Simulation summary

Lu3Zn4Si2 (P-62m) by HSE06 => lowest optical phonon frequency at Γ (imaginary shown as negative) 91.87 1/cm